First-principles data

We ran r2SCAN+rVV10//rev-vdW-DF2 on CH<sub>3</sub>OH(ads) → CH<sub>3</sub>(ads) + OH(ads) on EtCp-precovered Ru(10-15) (1.8 (EtCp) per nm²) (A = 1.69 nm²) (remark: not checked against measurements) and found that its reaction energy (each species adsorbed separately) is -1.53 eV. When a Zn atom (neighbours O at 1.95, 2.13, 2.26, 2.28, 2.32 and 2.39 Å; nearest metal Ga at 3.11 Å) in a-Ga-Zn-O (cation ratio Ga:Zn = 5:1) (defect-free quenched configuration #5) is calculated with r2SCAN ΔSCF (remark: not checked against measurements; a learned potential made the glass), the core-level Zn 2p binding-energy shift (relative to its element's mean in the defect-free film) is 0.10 eV. When acid hydrolysis of the In–N bond in the InN cluster model In(OH)<sub>2</sub>(H<sub>2</sub>O)-NHIn(OH)<sub>2</sub>(H<sub>2</sub>O) by aqueous H<sub>3</sub>O⁺ (hydrolysis reaction, 3 additional explicit waters, etchant concentration 1 mol/L) is calculated with LC-ωPBE-D3(BJ)/SMD//B3LYP-D4 (remark: this method missed its lab check; the metal has fewer neighbors than in many solids, so may react far more easily than its film; the metal may hold too few waters; ωB97M-V's barriers on metals are below measured ones; forms with a further bridge, which can be much lower, were left out), the Gibbs energy barrier at 25 °C (largest rise from the reactants or any minimum reached first) is 83.7 kJ/mol and the log10 of the Eyring rate per bond in s⁻¹ (25 °C, 1 mol/L of etchant) is -1.9. We ran HSE06 on C on Si's site in β-Si3N4 in P63/m (net spin 0 μB at charge 0 and 1 μB at charge -1) (remark: one charge is never the lowest (negative U); such values missed their lab check) and found that its relaxation energy (charge 0, from the geometry of charge -1) is 1.68 eV, its Huang Rhys factor (charge 0, from the geometry of charge -1) is 21, its effective phonon energy (charge 0, along the 0/-1 configuration coordinate) is 75 meV, its effective phonon energy (charge -1, along the 0/-1 configuration coordinate) is 41 meV and its emission width at 0 K (hole capture at charge -1) is 0.48 eV. We ran HISS on Bi on Ge's site next to P on Ge's site in diamond-cubic Ge in Fd-3m (net spin 1 μB at charge +1 and 0 μB at charge 0) (remark: one charge is never the lowest (negative U); it has rearranged away from the named sites; one vibration describes it poorly; from an extrapolated curve; such barriers missed their lab check, and real ones can be far lower) and found that its classical capture barrier from the configuration-coordinate curves (electron capture at charge +1) is 0.20 eV. When the aqueous conversion of [WO2(C7H4O3)(OH)(H2O)]⁻ (distorted octahedral, singlet, ligand bound by 1 carboxyl O and 1 phenolic O) to [WO2(C7H4O3)(OH)]⁻ (trigonal bipyramidal, singlet, ligand bound by 1 carboxyl O and 1 phenolic O) (balanced by liquid water; ligand, in any protonation state: salicylate) is calculated with ωB97M-V/SMD//B3LYP-D4 with no outer waters (remark: not checked against measurements), the standard Gibbs energy change at 25 °C is 1.8 kJ/mol. When a phosphorus adatom on silver (111) is calculated with r2SCAN+rVV10, the distance to the nearest Ag atom (at the easiest hop's saddle) is 2.37 Å, the height above the clean surface's outermost atom (at the easiest hop's saddle) is 1.66 Å, the Bader charge (at the easiest hop's saddle) is -0.30 e and the magnitude of its Hirshfeld spin moment (at the easiest hop's saddle) is 0.00 μB. When the reaction B(C2H5)3(g) + H* → B(C2H5)2* + C2H6(g) (exchange with a surface group; the molecule's C atom bonds to the surface group's H atom, and the rest of the molecule stays on the surface) at a surface N atom on GaN(000-1) surface with hydrogen adatoms (H coverage of 3/4 monolayer, surface supercell of 1.05 nm²) is calculated with HSE06-D3(BJ)//r2SCAN+rVV10 (remark: not checked against measurements), the activation barrier (from the adsorbed state) is 2.22 eV, the transition-state energy (relative to the separated reactants) is 1.41 eV, the reverse barrier (from the adsorbed products) is 2.86 eV and the overall barrier (largest rise from any state to a later one, desorption included) is 2.22 eV. When (In, H) co-doped anatase TiO<sub>2</sub> (1 In_Ti + 1 H_i in 16 f.u.) (zero-stress geometry in Pm, lowest-energy atomic arrangement found, directions of the perfect anatase cell, taking a ≤ b) is calculated with PBEsol (remark: the same calculation in PBEsol on the r2SCAN+rVV10 structure missed its lab check), the optical permittivity along a is 6.65, the optical permittivity along b is 6.33 and the optical permittivity along c is 6.02. When a V_O defect in the vicinity of the interface between Al<sub>2</sub>O<sub>3</sub> and the In-terminated (001) surface of InP (0.1 Å into the amorphous Al2O3 from interface 1, the upper cation-terminated (001) face of InP against Al2O3, total charge 0, reaction: the O vacancy + H2 → 2 H on its cations) is calculated with RPBE (remark: one path at one site in one model; the products have a lower arrangement; not checked against measurements), the energy of the final state relative to the neutral site alone and H2 in the gas is 1.17 eV. We ran r2SCAN on the 12 non-hydroxyl O atoms (those within 4 Å of the defect) at interstitial H (charge -1; as a hydroxyl; nearest metals Zn at 2.5 Å, Zn at 2.6 Å, In at 2.7 Å, In at 2.8 Å and In at 3.1 Å) in amorphous mixed oxide of indium, gallium and zinc in the atomic proportions 1:3:6 (remark: not checked against measurements; a learned potential made the glass; metals trap two of the electrons, and in HSE06 such forms are almost never as stable as charge +1; without the cell's charged background, about 0.2 eV higher per unit of positive charge) and found that its mean initial-state O 1s binding-energy shift (relative to the same atoms without the defect) is 0.12 eV. We ran r2SCAN on HSE06 geometries on Li<sub>Al</sub>–Ca<sub>Al</sub> in wurtzite aluminum nitride in P6<sub>3</sub>mc (charge 0, spin 1/2, about C1 symmetry, nucleus: Al with 4 N at 1.84 to 1.99 Å, 1.99 Å from the atom with the most spin) (remark: the isotropic part lacks core polarization) and found that its isotropic ²⁷Al hyperfine coupling a is -6.59 MHz and its axial ²⁷Al hyperfine coupling b (A∥ = a + 2b) is 1.73 MHz.